Si(111):H (1 H per top Si), etch step (*Si)3Si• + SF6(g) → (*Si)3SiF + SF5(g) (the dangling bond taking F from SF6), A_cell = 1.15 nm² by RPBE//r2SCAN+rVV10 (remark: not checked against measurements) -> adsorption energy before reaction (negative if bound) 0.10 eV, reaction energy (from the separated reactants to the separated products) -1.76 eV, reaction energy (from the separated reactants to the adsorbed products, before desorption) -1.75 eV, desorption energy of the gaseous product -0.01 eV
α-cristobalite SiO2(101) with 4.9 single silanols per nm², reaction O-SiMe3* + H2O → O-H* + SiMe3(OH) (inhibitor's displacement; following O-H* + SiMe3(NMe2) → O-SiMe3* + HNMe2; the grafted Si is bonded to one O of the surface), 1.63 nm² cell by RPBE//r2SCAN+rVV10 (remark: not checked against measurements) -> adsorption energy before reaction (negative if bound) -0.34 eV, reaction energy (from the separated reactants to the separated products) 0.04 eV, reaction energy (from the separated reactants to the adsorbed products, before desorption) -0.29 eV, desorption energy of the gaseous product 0.33 eV
Cl/Si(001)-(2×1) with one subsurface Ge atom under the active site, reaction H(g) + Cl* → HCl(g) (abstraction by a radical) at a surface Si atom, in-plane supercell area 2.36 nm² by HSE06-D3(BJ)//r2SCAN+rVV10 with a CCSD(T) cluster correction (remark: not checked against measurements) -> adsorption energy before reaction (negative if bound) -0.01 eV, reaction energy (from the separated reactants to the separated products) -0.35 eV, reaction energy (from the separated reactants to the adsorbed products, before desorption) -0.54 eV, desorption energy of the gaseous product 0.19 eV